Simulation summary

diffusion of the interstitial B in bulk MnP-type NiSi / r²SCAN (remark: not checked against measurements) / migration activation energy 0.95 eV
MoP (P-6m2), Ni migration by the interstitial mechanism / RPBE on r2SCAN geometries (remark: not checked against measurements) / diffusion barrier along [001] 1.91 eV / upper bound on the 3D migration barrier 3.15 eV / solution energy at the highest saddle point, relative to bulk Ni 4.03 eV
rutile SnO2 (P42/mnm), Ca migration by the interstitial mechanism, path: the lowest for long-range travel along one line, charge +2 / HSE (remark: not checked against measurements) / migration barrier Em 0.21 eV / migration volume ΔVm = ∂Em/∂P 0.2 Å3 / slope of migration energy vs. tensile biaxial strain in the (001) plane -35 meV/% / change in migration barrier per unit tensile strain, uniaxial stress along [100] -7 meV/%
palladium silicide (P-62m), rhenium hopping between interstitial positions / PBEsol on r2SCAN geometries (remark: not checked against measurements; a lower path may be missing) / diffusion barrier along [001] 2.81 eV / solution energy at the highest saddle point, relative to bulk Re 5.56 eV / direct interstitial hopping barrier (no intermediate substitutional configuration) 2.79 eV
Ru2Al3 (I4/mmm), molybdenum diffusion via vacancies, occupying the Ru lattice site, associated with a missing Ru atom / optB86b-vdW on r2SCAN geometries (remark: not checked against measurements; an upper bound; activation energies built on it missed their lab check) / migration barrier within the (001) plane 3.06 eV / upper bound on the 3D migration barrier 7.17 eV / E_saddle,max (solute hops) − E_min (solute–vacancy pair) 2.48 eV
diffusion of the interstitial B in bulk C11b MoSi2 / r²SCAN (remark: not checked against measurements) / migration activation energy 2.15 eV
titanium carbide (Fm-3m), indium hopping between interstitial positions / PBEsol on r2SCAN geometries (remark: not checked against measurements) / migration energy for three-dimensional diffusion 4.89 eV / solution energy at the highest saddle point, relative to bulk In 13.60 eV / relative energy of the true interstitial configuration, referenced to the most stable configuration with the atom on a host site 3.89 eV / direct interstitial hopping barrier (no intermediate substitutional configuration) 1.13 eV
hafnium carbide (Fm-3m), chromium diffusion via vacancies, occupying the Hf lattice site, associated with a missing Hf atom / optB86b-vdW on r2SCAN geometries (remark: not checked against measurements; a lower path may be missing; activation energies built on it missed their lab check) / migration energy for three-dimensional diffusion 4.90 eV / E_saddle,max (solute hops) − E_min (solute–vacancy pair) 4.71 eV